| crystal | space group | functional | remark | result |
|---|---|---|---|---|
| HfNbSi2P2 | P4mm | r2SCAN | - | states at the Fermi level per eV per atom of its element (Hf 5d) 0.31; states at the Fermi level per eV per atom of its element (Nb 4d) 0.39; states at the Fermi level per eV per atom of its element (Si 3p) 0.11; states at the Fermi level per eV per atom of its element (P 3p) 0.17 |
| ZrCoPtZn | F-43m | r2SCAN | - | electrons per atom (filled shells, Zr 4d) 3.3; band centre from the Fermi level (filled shells, Zr 4d) -2.81 eV; electrons per atom (filled shells, Co 3d) 7.8; band centre from the Fermi level (filled shells, Co 3d) -2.08 eV; electrons per atom (filled shells, Pt 5d) 9.0; band centre from the Fermi level (filled shells, Pt 5d) -3.98 eV |
| ErOs2Si2 | I4/mmm | r2SCAN | - | mean Bader charge (Er) 1.74 e; mean Bader charge (Os) -1.58 e; mean Bader charge (Si) 0.71 e |
| Ca2Pd2Al | Immm | r2SCAN | metallic, and in good metals electrons carry most of the heat | bulk over shear modulus 2.21; longitudinal sound speed 4.67 km/s; transverse sound speed 2.48 km/s; mean sound speed 2.77 km/s; Debye temperature 296 K; minimum lattice thermal conductivity 0.69 W/(m K) |